Calculated properties

formula  case  functional  mean length of the La–O bonds to the ligand's carboxyl donors [angstrom]  average La–OH₂ bond length [angstrom]  number of solute–H···OH₂ hydrogen bonds to the outer waters  number of solute–outer water hydrogen bonds with the solute as acceptor
La(C3H3O4)(H2O)8²⁺ (aq)  tricapped trigonal prismatic, singlet, ligand bound by 1 carboxyl O, protonated at carboxyl O; ligand, in any protonation state: malonate  B3LYP-D4/C-PCM with 12 explicit outer waters  2.648  2.671  10  5